DFT results

formula, case, theory, remark, result
the reaction Ru(OH)* → RuO* + H* on Ru(10-11), -, rev-vdW-DF2, this method missed its lab check; a much lower path may exist, Ea from the adsorbed reactant 1.28 eV
reaction Cu(dmap)* → Cu* + dmap* on Cu(111), dmap: 1-dimethylamino-2-propoxide, r2SCAN+rVV10//rev-vdW-DF2, the same calculation in rev-vdW-DF2 missed its lab check, Ea from the adsorbed reactant 0.63 eV
the reaction CHCHCHCHCC* → CCHCHCHCC* + H* on Mo(111), -, RPBE//rev-vdW-DF2, -, Ea from the adsorbed reactant 0.30 eV
elementary step O2* → 2O* on Rh(111) with an O precoverage of 6.0 × 10¹⁴ atoms/cm², slab area 1.01 × 10⁻¹⁴ cm² per cell, RPBE//rev-vdW-DF2, -, Ea from the adsorbed reactant 0.43 eV; transition-state energy relative to the separately adsorbed products 2.21 eV; ΔETS relative to the clean surface (gas-phase reference for both) 0.79 eV
"Cl loss from TiCl3* to give TiCl2* and Cl* on Si-terminated C49-TiSi2(021) (a axis shortest, b axis longest)", -, rev-vdW-DF2, this method missed its lab check; the surface itself rearranges, Ea from the adsorbed reactant 0.45 eV
elementary step cyclo[CH(SiH2)CHCHCHCH]* ⟶ cyclo[CH(SiH)CHCHCHCH]* + H* on the Ru/Si-terminated (110) facet of RuSi in the CsCl structure, -, r2SCAN+rVV10//rev-vdW-DF2, the same calculation in rev-vdW-DF2 missed its lab check, Ea from the adsorbed reactant 0.55 eV
*ZnCl2 → *ZnCl + *Cl over Co(0001), -, rev-vdW-DF2, this method missed its lab check; the saddle is mainly another motion than the bond's breaking; further bonds break past the saddle, "Ea from the adsorbed reactant 0.02 eV; Ea,app (from the gas-phase reactant) -1.53 eV"
CH3O transfer from adsorbed Al(N(CH3)2)(CH3O) to the Al-terminated Al3Ta(110) surface leaving adsorbed Al(N(CH3)2), -, optB88-vdW//rev-vdW-DF2, the same calculation in rev-vdW-DF2 missed its lab check, Ea from the adsorbed reactant 0.59 eV
dissociation of adsorbed CH3CHCH into CH3CCH* and H* on Si-terminated NbSi2(10-12), -, RPBE//rev-vdW-DF2, -, Ea from the adsorbed reactant 0.81 eV
the reaction Mo(NH)(CO)* → Mo(NH)* + CO* on Mo/N-terminated β-Mo2N(001), -, rev-vdW-DF2, this method missed its lab check; an earlier saddle may be higher, Ea from the adsorbed reactant 0.62 eV
reaction Si2* → 2 Si* on Si-terminated MnP-type RhSi(011) (axes b < a < c), -, r2SCAN+rVV10//rev-vdW-DF2, the same calculation in rev-vdW-DF2 missed its lab check, Ea from the adsorbed reactant 0.12 eV
the reaction Al(C2H5)Br* → Al(C2H5)* + Br* on Al-terminated Al3Ti(110), -, optB88-vdW//rev-vdW-DF2, the same calculation in rev-vdW-DF2 missed its lab check; the top lies below the separated reactants or products, Ea from the adsorbed reactant 0.15 eV
dissociation step *SiH3CH2CHCH2 → *CH2CHCH2 + *SiH3 on the (111) facet of NiSi terminated by both Ni and Si, -, optB88-vdW//rev-vdW-DF2, the same calculation in rev-vdW-DF2 missed its lab check; a much lower path may exist, "Ea from the adsorbed reactant 1.57 eV; Ea,app (from the gas-phase reactant) -0.19 eV"
CH3CC* → CH2CC* + H* on the Si-terminated (10-11) surface of hexagonal MoSi2, -, RPBE//rev-vdW-DF2, -, Ea from the adsorbed reactant 1.56 eV
SiO* → O* + Si* on Al/Sc-terminated Al3Sc(111), -, RPBE//rev-vdW-DF2, -, "Ea from the adsorbed reactant 0.15 eV; Ea,app (from the gas-phase reactant) -1.85 eV"
the reaction Cu(acac)2* → Cu(acac)* + acac* on Al-terminated θ-CuAl2(001) precovered with 5.5 C2H5 per nm², "1.83 nm² cell, acac: acetylacetonate", r2SCAN+rVV10//rev-vdW-DF2, "the same calculation in rev-vdW-DF2 missed its lab check on clean surfaces' barriers; the surface itself rearranges; it may split as it lands; the layer rearranges into a higher form than its reference, and a lower one may exist; getting through the layer probably has a higher barrier", Ea from the adsorbed reactant 0.15 eV